Calculations on the initial uptake of HfCl4 after the inhibitor acetylacetone (enol) (100 Pa; a full layer wherever it stays) on bare W(110) versus amorphous SiO2 with 4.1 OH per nm² (precursor at 10 Pa) with transition-state theory on optB88-vdW//r2SCAN+rVV10 (no better than guessing on published processes) (remark: r2SCAN+rVV10 missed its lab check on sticking probabilities; first steps on ideal surfaces, not a film's selectivity; one patch of a glass that a learned potential made; the limits are for a further step that takes 1 s or no time; the slab has a lower form; this approach missed its lab check on selectivity; uptake on W(110) is rough) yield a lower bound on the base-10 logarithm of the uptake rate on W(110) relative to SiO₂ at 150 °C of -16.9, a lower bound on the base-10 logarithm of the uptake rate on W(110) relative to SiO₂ at 250 °C of -17.1, a lower bound on the base-10 logarithm of the uptake rate on W(110) relative to SiO₂ at 350 °C of -17.2, an upper limit of log10(R_W(110)/R_SiO₂) for uptake at 150 °C of -9.0, an upper limit of log10(R_W(110)/R_SiO₂) for uptake at 250 °C of -8.2 and an upper limit of log10(R_W(110)/R_SiO₂) for uptake at 350 °C of -7.6.